WAg in Cmme, (010) surface, 8.9 Å film by r2SCAN+D3(BJ)-ATM → D(E) averaged from about 0.2 eV below to about 0.2 eV above E_F 0.470 states/eV per atom
Mg6YAg4 in P-6m2, Mn substituting for Mg (13-fold site), 1 in 18 by PBEsol → D(E) averaged from about 0.4 eV below to about 0.4 eV above E_F 0.471 states/eV per atom, spin polarisation in the vicinity of the Fermi level -8.91 %, total spin magnetic moment of the cell 4.187 Bohr magnetons, maximum local spin moment 4.033 Bohr magnetons
Ca4S3 in R-3m, #166, (10-11) face, 3.4 Å film by N12 (remark: doubtful: it includes the strain energy of another functional's geometry) → surface formation energy 0.7 J/m2
Nb5S4 in I4/m, #87 by HSE12s → D(E) averaged from about 0.4 eV below to about 0.4 eV above E_F 0.380 states/eV per atom
Sc4GaN5 in Immm by SCAN+rVV10 → m_e* 0.32 m_0
Ba5Pd2Bi in Fmmm, neutral Pd interstitial, 32-atom cell, from the pure elements by BLYP (remark: doubtful: it includes the strain energy of another functional's geometry) → E_f 0.0 eV
Sr2CaCu3O6 in C2/m, #12 by HSE06 → D(E) averaged from about 0.4 eV below to about 0.4 eV above E_F 0.146 states/eV per atom, highest zone-center phonon frequency of the computed cell 537.3 cm⁻¹, alloy formation enthalpy from the P4/mmm parent compounds SrCuO2 and CaCuO2 8.098 meV per atom
MnZnF4 in P21/c, #14, (010) face, 9.6 Å film by HSE06 (remark: not the ground state) → calculated E_g 4.0 eV
Mn2CuAs2O8 in P-1, #2, (001) face, 12.3 Å film by HSE12 → EA 3.9 eV
FeRhNi6 in P-6m2, #187, neutral Fe_Ni defect (site 2 of 2), 24-atom cell by r2SCAN → D(E) averaged from about 0.4 eV below to about 0.4 eV above E_F 0.903 states/eV per atom, spin polarisation in the vicinity of the Fermi level -63.77 %, total spin magnetic moment of the cell 27.91 Bohr magnetons, maximum local spin moment 3.232 Bohr magnetons
Ti2SbTe2 in R-3m, #166 by LDA (remark: doubtful: it includes the strain energy of another functional's geometry) → heat of formation -0.6 eV/atom
BaMg2SbBi in Cm, #8 by r2SCAN → calculated E_g 1.1 eV
strontium zirconium trioxide in Pnma, #62, Mo_Zr defect, 12.5% Mo by AM05 → total spin magnetic moment of the cell 2 Bohr magnetons, maximum local spin moment 1.366 Bohr magnetons
MgAu2Sn in P4/mmm, #123, neutral Mg_Sn defect, 32-atom cell, from the pure elements by LDA (remark: doubtful: it includes the strain energy of another functional's geometry) → E_f -0.8 eV
Co3Ga2Al2 in R-3m, (10-11) surface, 10.2 Å film by LDA (remark: doubtful) → work function φ 4.2 eV
LaNi2Zn5 in Immm, (010) surface, 7.2 Å film by PBEsol → surface formation energy 1.3 J/m2